Computed values

According to PBEsol, InGa3S6 (space group P1) (remark: doubtful: the cell and its end members may not have kept one structure) has a mixing enthalpy with respect to Cc Ga2S3 and Cc In2S3 of 2.874 meV/atom.